Calculated properties

Crystal & Symmetry & System & Method & Remark & Result \\
\hline
GaN & - & (S$_{\mathrm{N}}$ + Cd$_{\mathrm{Ga}}$) complex, charge 0, Cs symmetry, local vibrational mode: the 3rd highest of 3, mainly a stretch of Cd-S, in a phonon gap & r2SCAN & - & kinetic energy distribution (KED) fraction for the S atom in the defect 0.73; kinetic energy fraction of the mode localized on a Ga neighbor at 2.23 Å from the defect S 0.07; kinetic energy fraction of the mode localized on a Cd neighbor at 2.41 Å from the defect S 0.06; greater of the fractional contributions to the mode kinetic energy from the 2 Ga neighbours 2.21 Å away from the S of the defect 0.05; squared amplitude of the normalised mass-weighted eigenvector on a Ga atom 2.21 Å from the defect S, smaller of 2 such values 0.04; angle of the mode eigenvector to the crystallographic c axis at the defect's sulfur atom 66 degrees \\
hexagonal La$_2$O$_3$ & P-3m1, trigonal & (H$_{\mathrm{i}}$ + Si$_{\mathrm{La}}$) complex, charge 0, Cs symmetry, local vibrational mode: the highest of 7 & r2SCAN & - & kinetic energy distribution (KED) fraction for the H atom in the defect 0.97; angle of the mode eigenvector to the crystallographic c axis at the defect's hydrogen atom 90 degrees \\
4H-SiC & P6$_3$mc, hexagonal & (Si$_{\mathrm{C}}$ + P$_{\mathrm{C}}$) complex, 4H polytype, charge +1, Cs symmetry, local vibrational mode: the 3rd highest of 3, mainly a stretch of Si-Si, in a phonon gap & r2SCAN & - & kinetic energy distribution (KED) fraction for the Si atom in the defect 0.38; proportion of the vibrational mode's kinetic energy localised on one silicon atom 2.15 Å from the defect's silicon 0.31; proportion of the vibrational mode's kinetic energy localised on one silicon atom 2.14 Å from the defect's silicon 0.09; angle of the mode eigenvector to the crystallographic c axis at the defect's silicon atom 45 degrees \\
rutile GeO2 & P42/mnm & Si on Ge's site next to a vacancy of O, charge 0, C2v symmetry, local vibrational mode: the highest of 2, mainly a stretch of O-Si & r2SCAN & - & squared amplitude of the normalised mass-weighted eigenvector on one O atom at a distance of 1.67 Å from the defect Si 0.66; fraction of the mode's kinetic energy on a nearby O atom 0.12; kinetic energy distribution (KED) fraction for the Si atom in the defect 0.11 \\
2H-WSe$_2$ & P6$_3$/mmc, hexagonal & (H$_{\mathrm{i}}$ + Cl$_{\mathrm{Se}}$) complex, 2H polytype, at the measured lattice, charge 0, Cs symmetry, local vibrational mode: the 2nd highest of 3, a bend or wag of H across its bonds to W and Cl & r2SCAN & - & kinetic energy distribution (KED) fraction for the H atom in the defect 0.98; angle of the mode eigenvector to the crystallographic c axis at the defect's hydrogen atom 45 degrees \\
tungstenite (WS$_2$) & P6$_3$/mmc, hexagonal & (V$_{\mathrm{W}}$ + C$_{\mathrm{S}}$) complex, 2H polytype, at the measured lattice, charge -2, C1 symmetry, local vibrational mode: the 2nd highest of 4 & r2SCAN & - & kinetic energy distribution (KED) fraction for the C atom in the defect 0.81; squared amplitude of the normalised mass-weighted eigenvector on one S atom at a distance of 1.79 Å from the defect C 0.11; squared amplitude of the normalised mass-weighted eigenvector on one S atom at a distance of 1.80 Å from the defect C 0.07; angle of the mode eigenvector to the crystallographic c axis at the defect's carbon atom 7 degrees \\
monoclinic ZrO2 & P21/c & Ga on Zr's site next to N on O's site, charge +3, at a 3-fold site of O, C1 symmetry, local vibrational mode: the highest of 2, mainly a stretch of O-N & r2SCAN & - & kinetic energy distribution (KED) fraction for the N atom in the defect 0.56; squared amplitude of the normalised mass-weighted eigenvector on one O atom at a distance of 1.30 Å from the defect N 0.39; squared amplitude of the normalised mass-weighted eigenvector on one O atom at a distance of 1.36 Å from the defect N 0.05 \\
InP & - & P$_{\mathrm{i}}$ center, charge +1, Cs symmetry, local vibrational mode: the 4th highest of 7 found about its light atoms, mostly of atoms other than the defect's P, in a phonon gap & r2SCAN & - & kinetic-energy fraction of the mode carried by the higher-contributing of 2 P atoms 2.23 Å from the defect's P 0.28; kinetic energy distribution (KED) fraction of the mode for P at 2.23 Å from the defect P (lower-share atom of 2) 0.24; mode kinetic energy fraction on the larger contributor of 2 nearby P atoms 0.13; normalised kinetic energy distribution (KED) weight of the P atom contributing less to the mode out of 2 nearby 0.10 \\
cubic CaF$_2$ & - & (Y$_{\mathrm{Ca}}$ + O$_{\mathrm{F}}$) complex, charge 0, C3v symmetry, local vibrational mode: the 2nd highest of 2, 2-fold degenerate & r2SCAN & may lie within the host's longitudinal optical band & kinetic energy distribution (KED) fraction for the O atom in the defect 0.50; highest single-atom kinetic energy fraction of the mode among 3 F neighbors at 2.75 Å from the defect O atom 0.02; kinetic energy distribution (KED) fraction for the 2nd most contributing of 3 F atoms located 2.75 Å from the defect O 0.02; squared amplitude of the normalised mass-weighted eigenvector on one F atom at a distance of 2.84 Å from the defect O 0.02; fraction of the mode's kinetic energy on an F atom 2.85 Å from the defect's O (larger fraction of 2 such atoms) 0.02; kinetic energy fraction of the mode localized on a Ca neighbor at 2.29 Å from the defect O 0.02 \\
zinc-blende AlAs & F-43m & C on As's site next to interstitial H, charge -2, C2v symmetry, local vibrational mode: the 2nd highest of 14 & r2SCAN & - & kinetic energy distribution (KED) fraction for the H atom in the defect 0.96; kinetic energy distribution (KED) fraction for the C atom in the defect 0.03; angular deviation from ⟨100⟩ of the motion of the hydrogen atom in the defect 1 degrees \\
zinc-blende Si$_{0.5}$Ge$_{0.5}$ & - & (O$_{\mathrm{i}}$ + V$_{\mathrm{Ge}}$) complex, an ordered alloy, charge 0, C2v symmetry, local vibrational mode: the 3rd highest of 5, mostly of atoms other than the defect's O & r2SCAN & - & fraction of the mode's kinetic energy on a nearby Ge atom (4th largest contribution among 4 such atoms) 0.03 \\
sapphire (Al$_2$O$_3$) & - & (Cl$_{\mathrm{O}}$ + C$_{\mathrm{Al}}$) complex, charge 0, C1 symmetry, local vibrational mode: the highest of 2 & r2SCAN & - & kinetic energy distribution (KED) fraction for the C atom in the defect 0.64; squared amplitude of the normalised mass-weighted eigenvector on one O atom at a distance of 1.38 Å from the defect C 0.24; squared amplitude of the normalised mass-weighted eigenvector on one O atom at a distance of 1.41 Å from the defect C 0.07; angle of the mode eigenvector to the crystallographic c axis at the defect's carbon atom 43 degrees \\